Simulation summary

formula & symmetry & system & theory & remark & result \\
\hline
CmCoGa & P-62m & - & r2SCAN & - & volume 18.1 Å³/atom \\
GeNi$_3$S$_5$ & P3m1 & - & r2SCAN+rVV10 & - & largest atomic moment 1.43 μB; magnetisation 0.04 T; size of the spin polarisation at Fermi level 75 % \\
PrCoO3 & R-3c & - & r2SCAN+U & 4f levels left out & calculated least direct gap 1.72 eV \\
Ga$_2$HfN$_5$Ta & Pc & - & r2SCAN & - & calculated band gap 1.97 eV \\
AlBO$_5$V & Pmma & - & r2SCAN+U & the magnetic order is undecided & magnetic moment 0.12 μB/atom \\
AuCu$_2$Sn(001) slab & Pmmn & - & r2SCAN & - & surface energy 0.73 J/m2 \\
Hf$_2$O$_6$Pd & Pnma & - & r2SCAN & - & volume 11.2 Å³/atom \\
Au$_2$O$_6$RuSc & Imma & - & r2SCAN+rVV10 & - & formation energy -1.37 eV/atom \\
AlInO$_4$Sr & P4$_1$22 & - & r2SCAN & - & magnetic moment 0.00 μB/atom \\
FeGeScTe & P3m1 & - & r2SCAN & - & calculated band gap 0.00 eV \\
CrFe$_2$V$_3$ & P4/mmm & - & r2SCAN & - & magnetic moment 0.24 μB/atom \\
ORuTi$_2$ & C2/m & - & r2SCAN & - & volume 12.7 Å³/atom \\
BaNi$_3$Se$_4$ & P2$_1$/c & - & r2SCAN & - & calculated band gap 0.00 eV \\
AsGeSe & Pnna & nonmagnetic calculation & r2SCAN+rVV10 & - & formation energy -0.20 eV/atom \\
Mg$_3$S$_9$Sb$_4$ & C2/m & - & r2SCAN+rVV10 & - & volume 21.9 Å³/atom \\
Cr$_2$Ge$_2$Th & I4/mmm & - & PBEsol & - & largest atomic moment 2.32 μB; magnetisation 0.00 T; size of the spin polarisation at Fermi level 0.00 %; lead of parallel spins over the best other order -168 meV per magnetic atom \\
F$_6$SrTe & Pna2$_1$ & - & r2SCAN & - & volume 15.7 Å³/atom \\
As$_2$CrMn$_2$O$_2$Sr$_2$ & I4/mmm & - & r2SCAN & - & shear modulus 53 GPa; Young's modulus 127 GPa \\
SrCdS2 & P63mc & - & r2SCAN & - & density 4.05 g/cm³; cohesive energy 3.71 eV/atom \\
MoN$_5$Y$_3$ & P2$_1$/m & - & HSE06 & - & volume 14.8 Å³/atom \\
In$_3$S$_6$Sc & C2/c & - & r2SCAN+rVV10 & - & calculated least direct gap 1.72 eV \\
In$_2$Se$_2$Te & I4$_1$md & - & r2SCAN+rVV10 & - & formation energy -0.58 eV/atom \\
Rb$_3$SbTe$_4$ & Pnma & - & r2SCAN+rVV10 & - & formation energy -0.81 eV/atom \\
GaIn$_2$Mg & P1 & - & r2SCAN & - & density 5.48 g/cm³; energy above competing phases 23 meV/atom; cohesive energy 2.42 eV/atom; states at Fermi level 0.27 per eV per atom \\